| formula | space group | method | result |
|---|---|---|---|
| TlAlF4 | P4/mmm | AM05 | mean electronic relative permittivity 2.779; long-wavelength refractive index (mean over directions) 1.667; birefringence (extraordinary less ordinary index) -0.111 |
| Ag3NbTe2S2 | #35 | PBEsol | mean electronic relative permittivity 6.810; long-wavelength refractive index (mean over directions) 2.610 |